{"compound": "CsSrBi", "space_group": "P4/nmm", "method": "HSE06", "theoretical smallest direct gap [eV]": 1.46}
{"compound": "PbLa2S4", "space_group": "I-42d", "method": "HSE06", "theoretical smallest direct gap [eV]": 3.07, "crystal density [g cm⁻³]": 6.02, "energy relative to competing phases [meV per atom]": 17}
{"compound": "Ba2CaTeO6", "space_group": "Fm-3m", "method": "HSE06", "theoretical smallest direct gap [eV]": 5.36, "crystal density [g cm⁻³]": 6.03, "energy relative to competing phases [meV per atom]": -83, "experiment": "density = 6.04 g/cm³ (perovskite-type, X-ray density)"}
{"compound": "Rb2Pd3Se4", "space_group": "Fmmm", "method": "HSE06", "theoretical smallest direct gap [eV]": 1.82}